H2S/(2×1)-O/Mo(110) with half a monolayer of threefold-site O (intact molecule, surface coverage 0.89 nm^-2) was studied in r2SCAN+rVV10 (remark: at best metastable, as a reacted form is lower in r2SCAN+rVV10), where its shortest bond from adsorbate S to surface Mo equals 2.63 Å and its largest change in S-H bond length on adsorption equals 0.010 Å.